At the ωB97X-D3(BJ) level, gaseous Fe(CO)3 (name: tricarbonyliron) shows a shortest Fe-C distance (center to ligand) of 1.821 Å, a longest Fe-C distance (center to ligand) of 1.862 Å, a smallest C-Fe-C angle of 101 degrees and a largest C-Fe-C angle of 157 degrees. At the ωB97X-D3(BJ) level, gaseous FeCp(SiH3)(CO)⁻ (doublet, anion of: carbonyl(cyclopentadienyl)(silyl)iron) shows a shortest Fe-C distance (center to ligand) of 1.715 Å, a longest Fe-C distance (center to ligand) of 2.205 Å, a Fe-Si distance of 2.273 Å, a C-Fe-Cp angle of 139 degrees, a C-Fe-Si angle of 88 degrees and a Cp-Fe-Si angle of 129 degrees. At the ωB97X-D3(BJ) level, gaseous Fe(C2H4)(CO)4⁻ (doublet, in loosely held pieces, anion of: tetracarbonyl(ethylene)iron) shows a shortest Fe-C distance of 1.774 Å. According to ωB97X-D3(BJ), gaseous Fe(CO)3(NH3)⁻ (doublet, anion of: amminetricarbonyliron) has a shortest Fe-C distance (center to ligand) of 1.759 Å, a longest Fe-C distance (center to ligand) of 1.769 Å, a Fe-N distance of 2.139 Å, a smallest C-Fe-C angle of 98 degrees, a largest C-Fe-C angle of 118 degrees and a smallest C-Fe-N angle of 111 degrees. At the ωB97X-D3(BJ) level, gaseous Fe(CO)3(N2)⁻ (doublet, anion of: tricarbonyl(dinitrogen)iron) shows a shortest Fe-C distance (center to ligand) of 1.769 Å, a longest Fe-C distance (center to ligand) of 1.774 Å, a Fe-N distance (center to ligand) of 1.856 Å, a smallest C-Fe-C angle of 97 degrees, a largest C-Fe-C angle of 114 degrees and a smallest C-Fe-N angle of 105 degrees. At the PBE0-D3(BJ) level, gaseous Fe(EtCp)2 shows a shortest Fe-C distance (centre to ligand) of 2.033 Å, a longest Fe-C distance (centre to ligand) of 2.047 Å, an intrinsic atomic orbital charge on the central Fe of 0.78 e and a Bader charge on the central Fe of 0.78 e. According to PBE0-D3(BJ), gaseous Fe(CO)4 (remark: a ground state's spin is unsure) has a shortest Fe-C distance (centre to ligand) of 1.818 Å, a longest Fe-C distance (centre to ligand) of 1.844 Å, an intrinsic atomic orbital charge on the central Fe of 0.59 e and a Bader charge on the central Fe of 0.76 e. At the PBE0-D3(BJ) level, gaseous Fe(dmbd)(CO)3 (dmbd: 2,3-dimethylbutadiene) shows a shortest Fe-C distance (centre to ligand) of 1.759 Å, a longest Fe-C distance (centre to ligand) of 2.066 Å, an intrinsic atomic orbital charge on the central Fe of 0.64 e and a Bader charge on the central Fe of 0.77 e.